Calculated properties

LDA gives a neutral Cd vacancy (site 2 of 2) in Cd2Zn5S6Te [R3m] (42-atom cell, from the pure elements) a formation energy of 2.90 eV.
HSE06 gives neutral antisite Ta on the W sublattice (site 2 of 2) in N$_5$TaTi$_2$W$_2$ [P3m1] (40-atom supercell, referenced to the pure elements) (remark: doubtful: it includes the strain energy of another functional's geometry) a formation energy of -2.59 eV.
PET-OMat-S (machine-learned potential) predicts that a neutral missing In atom in AuInMg [P$\bar{6}$2m] (27-atom supercell, referenced to the pure elements) has a formation energy of 0.77 eV.
PET-OMat-S (machine-learned potential) gives a neutral Cl vacancy in rock-salt KCl [Fm-3m] (32-atom cell, K-rich) a formation energy of 0.34 eV.